| formula | space group | case | functional | remark | result |
|---|---|---|---|---|---|
| bare W(110) surface | - | C atom (in CH3O; bonded to 3 H and O) of reacted Si(nPr)(OMe)3 (split into C5H13O2Si (on W) and CH3O (on W)), coverage 0.67 per nm² | r²SCAN on r²SCAN+rVV10 geometries | other products may be lower | net Bader charge of the carbon atom in the ground state 0.47 e; Bader charge of C with the core hole (hole charge included) -0.58 e; Bader electron gain ΔN of the adsorbate in response to core ionization (overestimates the transferred charge) 0.47 |
| In–As bond cleavage in In(OH)2(H2O)-AsH2 (a cluster model of InAs) by HCl in aqueous solution | - | 3 further explicit waters, etchant at 1 mol/L, its parts already together, a path on which the metal first binds the new group | LC-ωPBE-D3(BJ)/SMD//B3LYP-D4 | this method missed its lab check; includes the metal's uptake of water; the metal may hold too few waters | relative Gibbs free energy of TS1 (In-Cl bond making, In-O bond breaking, 25 °C, separated reactants = 0) -31.4 kJ/mol; free energy of the product complex with respect to the isolated reactants at 25 °C -29.2 kJ/mol |
| amorphous phase of In-Ga-Zn-O with 5:1:6 cation stoichiometry | - | Zn atom (with a share of the trapped electrons; neighbours O at 1.93, 2.01 and 2.09 Å; nearest metal In at 2.62 Å; 4.12 Å from the defect) at interstitial H (charge -1; as a hydroxyl; nearest metals Ga at 2.4 Å, In at 2.5 Å, Ga at 2.5 Å, Zn at 2.6 Å and Zn at 2.6 Å) | HSE06 on r²SCAN geometries | such values missed their lab check; a learned potential made the glass; it may ionize in a larger cell; metals trap two of the electrons, and in HSE06 such forms are almost never as stable as charge +1; includes a lasting rearrangement of the glass; the sign means little, as η is near 1 | C_Q (e²qQ/h) of ⁶⁷Zn -16.4 MHz; EFG tensor asymmetry 0.95 |
| rutile-phase TiO2 containing 2 Al in place of Ti and 1 vacant O site per 8 formula units | - | lowest arrangement found, (101) film clamped to the lattice of RuO2, space group P1 | r²SCAN+rVV10 | not checked against measurements; the film keeps a shear from its dopants' order | imposed in-plane lattice strain via the basal cell edge (+ = tensile) -1.49 %; in-plane lattice-mismatch strain via c (negative if compressive) 5.16 % |
| elementary step HCOOH* → HCO* + OH* over Ru(10-15) at a PhEt precoverage of 1.8 per nm² | - | 1.69 nm² cell, PhEt: ethylbenzene | RPBE//rev-vdW-DF2 | not checked against measurements; an adsorbed state may be short-lived | ΔE_r (each adsorbed species calculated separately) -0.84 eV |
| a-InZnO (In:Zn = 1:3) | - | O atom (bonded to 1 In and 3 Zn; 3.75 Å from the defect) at interstitial H (charge +1; as a hydroxyl; nearest metals Zn at 2.4 Å, Zn at 2.4 Å, Zn at 2.6 Å, Zn at 2.6 Å and In at 2.6 Å) | HSE06 on r²SCAN geometries | such values missed their lab check; a learned potential made the glass | ¹⁷O quadrupole coupling C_Q (eQV_zz/h) 1.72 MHz |
| zinc oxide | - | vacancy–H complex (v_Zn–H_i), net spin 2 μB at charge +1 and 1 μB at charge 0 | HISS | - | ΔQ in the one-dimensional configuration coordinate diagram (+1/0) 3.21 amu^½ Å; largest atomic displacement between the +1 and 0 charge states 0.22 Å |
| orthorhombic antipolar Hf0.5Zr0.5O2 (space group No. 61, Pbca) containing scandium on 3.12% and phosphorus on 3.12% of its cation sites | - | stress-free, one quasi-random Hf15Zr15ScPO64 cell | r²SCAN+rVV10 | not checked against measurements | short lattice constant of the pseudocubic cell 5.009 Å; intermediate pseudocubic lattice constant 5.080 Å; long-axis lattice parameter of the pseudocubic cell 5.251 Å |
| wurtzite GaN | P63mc | Li on Ga's site next to Mg on Ga's site, net spin 1 μB at charge -2 and 0 μB at charge -3 | r2SCAN meta-GGA | the pair isn't bound at some charges; such values missed their lab check | luminescence band width at 0 K for capture of a hole by the defect with charge -3 0.31 eV |
| amorphous phase of In-Ga-Zn-O with 3:1:1 cation stoichiometry | - | metal atom (of those within 4 Å) whose 1s level changes most at interstitial H (charge +1) | HSE06 ΔSCF on r²SCAN geometries | not checked against measurements; a learned potential made the glass; some sites aren't minima in HSE06; some sites include a lasting rearrangement of the glass | 1σ spread of the In 3d core-level binding-energy shift over 22 sites where that atom is In 0.27 eV |
| pristine Al(111) surface | - | reaction TiCl4 → TiCl3* + Cl* (dissociative adsorption), 1.10 nm² cell | r²SCAN+rVV10 | a structure isn't fully relaxed | ZPE(TS) − ZPE(adsorbed state) -0.01 eV; zero-point vibrational contribution to the energy of the activated complex, relative to the separated reactants -0.02 eV; ZPE correction to the adsorption energy of the unreacted adsorbed state 0.00 eV |
| Hf0.5Zr0.5O2:Sr (Pca2₁, 3.12% cation-site substitution, 1.56% of O sites vacant for charge balance) | - | (001) film at +2% biaxial strain, one quasi-random Zr16Hf15SrO63 cell, lowest unconstrained path found for polarization reversal in 32 formula units | r²SCAN+rVV10 | not checked against measurements; the path passes a structure below both polar states; its saddle is one of uniform reversal | switching barrier E_b 18.2 meV per formula unit |
| zinc-blende GaAs | F-43m | O on As's site next to Si on Ga's site, charge -1, spin 1/2, about Cs symmetry, nucleus: As with 4 Ga at 2.43 to 2.55 Å, 2.55 Å from the atom with the most spin, mean of 2 alike | DD-PBE0 on HSE06 geometries | this charge is never the stable one; the isotropic part lacks core polarization | ⁷⁵As isotropic hfcc 77.2 MHz; ⁷⁵As dipolar hyperfine coupling A_dip (A∥ = A_iso + 2A_dip) 7.28 MHz |
| a-GaZnO (Ga:Zn = 1:1) | - | O atom (bonded to 2 Ga and 1 Zn; 3.69 Å from the defect) at interstitial H (charge -1; as H on metal; nearest metals Zn at 1.7 Å, Zn at 1.8 Å, Zn at 2.3 Å, Zn at 2.4 Å and Zn at 2.7 Å) | r2SCAN meta-GGA | such values missed their lab check; a learned potential made the glass; usually not the lowest form at this charge; includes a lasting rearrangement of the glass | ¹⁷O quadrupole coupling C_Q (eQV_zz/h) 5.41 MHz; EFG tensor asymmetry 0.59 |
| a-SiO2/a-InGaZnO4 stack (model 2) | - | O atom (bonded to 1 H at 0.97 Å, 1 Si at 1.69 Å and 1 In at 2.25 Å; bonded to the added H; 0.8 Å into the amorphous SiO2 from the interface) at N on O's site with added H (charge +5; spin moment 1 μB; 0.9 Å into the amorphous InGaZnO4 from the interface) in a stack | PBEsol ΔSCF on HSE06 geometries | atoms' shifts narrowly missed their lab check; one small model of the interface; the mean of any spin-split line; includes a wider rearrangement of the stack; an unsure alignment; atoms move off their sites; includes this model's interface dipole | O 1s chemical shift from the average binding energy in the bulk-like region of the amorphous InGaZnO4 in the absence of the defect 3.77 eV |
| cubic zirconium carbide | Fm-3m | zinc impurity atoms dissolved, rich limits set by the pure elements or spontaneous vacancies, ignoring other compounds | PBEsol on r²SCAN geometries | not checked against measurements | equilibrium interstitial diffusion activation energy Q in the Zr-rich limit, measured from its lowest-energy site 5.24 eV; equilibrium interstitial diffusion activation energy Q in the C-rich limit, measured from its lowest-energy site 4.27 eV |